DFT results

| formula | symmetry | system | functional | lattice constant a [angstrom] | lattice constant b [angstrom] | c-axis length [angstrom] | mean distance between the dopant and its 2 nearest neighbours [angstrom] | relative change in volume per atom [%] |
|---|---|---|---|---|---|---|---|---|
| K4Cu2SbBi | Amm2 | Se substituting for Sb, 1 in 4 | r2SCAN meta-GGA | 6.319 | 10.55 | 7.905 | 2.421 | -1.073 |